DFT results

r²SCAN gives Ba₂CuGa in No. 11 an electrons per atom (filled shells, Ga 4p) of 3.4 and a band centre from the Fermi level (filled shells, Ga 4p) of -1.27 eV.
r²SCAN+rVV10 predicts that AgBiP₂S₆ in No. 2 has an elastic constant (C45) of -0.4 GPa, an elastic constant (C46) of -2.2 GPa and an elastic constant (C56) of -7.5 GPa.
r²SCAN+U+rVV10 predicts that K2TlMnCl8 in P-1 has an electron density of states mass of 3.7 m_e, an effective density of conduction states at 300 K of 1.8e+20 per cm³, a distance to the next conduction band of its spin of 1.20 eV, a distance to the conduction bottom of the other spin of 1.08 eV, a hole mass of 4.6 m_e and a hole density of states mass of 5.0 m_e.
r²SCAN predicts that Sm₄Co₃Ga₁₆ in No. 123 has a resistivity times mean free path along worst axis of 103 ×10⁻¹⁶ Ω m².